Computed values

r2SCAN on HSE06 geometries predicts that interstitial N in diamond cubic Si (Fd-3m) (charge 0, spin 1/2, about Cs symmetry, nucleus: Si with 1 N at 1.77 Å and 3 Si at 2.33 to 2.46 Å, 3.01 Å from the atom with the most spin) (remark: the isotropic part lacks core polarization) has a ²⁹Si isotropic hyperfine coupling constant of -58.6 MHz and an A_dip(²⁹Si) (A∥ = A_iso + 2A_dip) of -1.39 MHz.
DD-PBE0 on HSE06 geometries gives the Y_Si defect in 4H-SiC (4H polytype, charge 0, spin 1/2, on the quasi-cubic site of Si, about Cs symmetry, nucleus: Si with 4 C at 1.86 to 1.91 Å, 1.88 Å from the atom with the most spin, mean of 3 alike) (remark: the isotropic part lacks core polarization) a ²⁹Si isotropic hyperfine coupling constant of 21.6 MHz and an A_dip(²⁹Si) (A∥ = A_iso + 2A_dip) of 0.46 MHz.
r2SCAN on HSE06 geometries predicts that vanadium at the Si position in α-quartz SiO2 (charge -1, spin 1, about C2 symmetry, nucleus: Si with 4 O at 1.58 to 1.63 Å, 3.16 Å from the atom with the most spin, mean of 2 alike, the lower in isotropic coupling's size of 2 such) (remark: the isotropic part lacks core polarization) has a ²⁹Si isotropic hyperfine coupling constant of -6.87 MHz and an A_dip(²⁹Si) (A∥ = A_iso + 2A_dip) of -0.75 MHz.
DD-PBE0 on HSE06 geometries predicts that the Va_Si-H_i complex in zinc-blende Si0.5Ge0.5 (an ordered alloy, charge 0, spin 1/2, about Cs symmetry, nucleus: Si with 4 Ge at 2.40 to 2.41 Å, 6.08 Å from the atom with the most spin, mean of 2 alike) (remark: the isotropic part lacks core polarization) has a ²⁹Si isotropic hyperfine coupling constant of -12.1 MHz and an A_dip(²⁹Si) (A∥ = A_iso + 2A_dip) of -2.46 MHz.
HSE06 predicts that P on Si's site next to P on Si's site in β-Si3N4 (P63/m) (charge -1, spin 1/2, about C1 symmetry, nucleus: Si with 4 N at 1.72 to 1.74 Å, 2.59 Å from the atom with the most spin) (remark: this charge is never the stable one; the isotropic part lacks core polarization) has a ²⁹Si isotropic hyperfine coupling constant of -12.1 MHz and an A_dip(²⁹Si) (A∥ = A_iso + 2A_dip) of -2.06 MHz.
r2SCAN on HSE06 geometries gives the N_O defect in HfSiO4 (I41/amd, No. 141) (charge +2, spin 1/2, about C1 symmetry, nucleus: Si with 3 O at 1.59 to 1.60 Å and 1 N at 1.84 Å, 1.84 Å from the atom with the most spin) (remark: a lower, rearranged state exists; the isotropic part lacks core polarization) a ²⁹Si isotropic hyperfine coupling constant of 23.9 MHz and an A_dip(²⁹Si) (A∥ = A_iso + 2A_dip) of 0.28 MHz.
HSE06 gives a vacancy of N in Si2N2O (Cmc21) (charge +2, spin 1/2, about C1 symmetry, nucleus: Si with 1 O at 1.67 Å and 3 N at 1.71 to 1.72 Å, 5.17 Å from the atom with the most spin) (remark: this charge is never the stable one; the isotropic part lacks core polarization) a ²⁹Si isotropic hyperfine coupling constant of -9.85 MHz and an A_dip(²⁹Si) (A∥ = A_iso + 2A_dip) of -1.24 MHz.